First-principles data

r2SCAN+rVV10 gives monoclinic Cu3InTiTe4 (space group P21/m) a mean Bader basin volume (Cu) of 14.7 Å³, a mean Bader basin volume (In) of 33.4 Å³, a mean Bader basin volume (Ti) of 11.6 Å³ and a mean Bader basin volume (Te) of 36.5 Å³.